Simulation summary

With GGA-PBEsol, we obtain for GaRbTe2 in No. 194 a mass density of 5.397 g/cm^3, an average nearest-neighbor distance of 3.038 Å, an a of 4.141 Å, a unit cell dimension c of 17.00 Å and an average nearest-neighbor distance at the 6-coordinate Ga site of 2.849 Å.
Calculations on ZnSiP2 in No. 40 with GGA-PBE yield a mass density of 3.308 g/cm^3, an average nearest-neighbor distance of 2.271 Å, an a of 7.660 Å, a lattice constant b of 7.649 Å and a unit cell dimension c of 10.65 Å. In the lab, ZnSiP2 (I-42d) shows a density of 3.39 g/cm³ (X-ray).
With GGA-PBEsol, we obtain for Bi2NbTa in No. 7 a mass density of 12.85 g/cm^3, an average nearest-neighbor distance of 2.846 Å, an a of 5.373 Å, a lattice constant b of 5.374 Å, a unit cell dimension c of 6.751 Å and an angle between the a and c axes of the conventional cell of 113.4 deg.
With r²SCAN, we obtain for Ga2NAs in No. 160 a mass density of 5.650 g/cm^3, an average nearest-neighbor distance of 2.095 Å, an a of 3.595 Å, a unit cell dimension c of 17.99 Å and a shortest Ga nearest-neighbor distance of 1.951 Å.
Calculations on Hf2CN in P-3m1 with GGA-PBE yield a mass density of 13.07 g/cm^3, an average nearest-neighbor distance of 2.293 Å, an a of 3.194 Å, a unit cell dimension c of 5.509 Å and an average nearest-neighbor distance at the 6-coordinate Hf site of 2.302 Å.
Calculations on NbTa2SbO10 in No. 25 with GGA-PBEsol yield a mass density of 7.047 g/cm^3, an average nearest-neighbor distance of 1.928 Å, an a of 3.799 Å, a lattice constant b of 7.379 Å, a unit cell dimension c of 6.191 Å and an average nearest-neighbor distance at the 5-coordinate Sb site of 1.949 Å.
With GGA-PBEsol, we obtain for InLu2Mg in No. 225 a mass density of 8.519 g/cm^3, an average nearest-neighbor distance of 3.140 Å, an a of 7.252 Å and an average nearest-neighbor distance at the 8-coordinate In site of 3.140 Å.
Calculations on Pb4SeTe3 in C2/m with r²SCAN yield a mass density of 8.011 g/cm^3, an average nearest-neighbor distance of 3.177 Å, an a of 15.11 Å, a lattice constant b of 4.558 Å, a unit cell dimension c of 7.886 Å and an angle between the a and c axes of the conventional cell of 99.97 deg.
Calculations on VLiS2 in No. 12 with GGA-PBEsol yield a mass density of 3.503 g/cm^3, an average nearest-neighbor distance of 2.411 Å, an a of 5.744 Å, a lattice constant b of 3.294 Å, a unit cell dimension c of 6.114 Å and an angle between the a and c axes of the conventional cell of 90.07 deg.
Calculations on NaCl-type SnP (-1.5% strain applied along the [001] axis) with GGA-PBEsol yield a mass density of 5.980 g/cm^3, an average nearest-neighbor distance of 2.717 Å, a smallest first-neighbour distance of tin of 2.717 Å, a d_max from Sn to its first coordination shell of 2.766 Å and an average strain perpendicular to the loading direction of 0.275 %. Experiment gives SnP (NaCl type, Fm-3m) a density of 5.86 g/cm³ (high-pressure phase quenched to ambient, powder X-ray diffraction).
Calculations on MnZrSr2O6 in No. 123 with GGA-PBE (remark: not the ground state) yield a mass density of 5.307 g/cm^3, an average nearest-neighbor distance of 2.117 Å, an a of 4.058 Å, a unit cell dimension c of 7.930 Å and an average nearest-neighbor distance at the 6-coordinate Zr site of 2.056 Å.
With GGA-PBEsol, we obtain for Ni2Co3Fe5 in No. 123 a mass density of 8.658 g/cm^3, an average nearest-neighbor distance of 2.427 Å, an a of 2.680 Å, a unit cell dimension c of 15.31 Å and an average nearest-neighbor distance at the 12-coordinate Ni site of 2.543 Å.